Simulation summary

1. Ca3Zn3S4Te2 (space group P3m1): TPSS (remark: doubtful: it includes the strain energy of another functional's geometry) formation energy -1.02 eV/atom
2. ZrAgPdAu (space group Pmmm): MACE-MPA-0 (machine-learned potential) formation energy -0.29 eV/atom
3. BaCaCu2Ag2 (space group P-3m1): PET-OMAD-S (machine-learned potential) formation energy -0.09 eV/atom
4. HfSnSi2CGe3 (space group Cm): HSE06 formation energy 0.26 eV/atom
5. Y4O (space group Pm-3m): PBEsol formation energy -1.16 eV/atom
6. KMg4Sb3 (space group P4/mmm): LDA formation energy -0.48 eV/atom
7. HfNbCSb (space group P6_3mc): PBEsol formation energy -0.68 eV/atom
8. NbTa2W3 (space group P4/mmm): OFR2 (remark: doubtful: it includes the strain energy of another functional's geometry) formation energy -0.08 eV/atom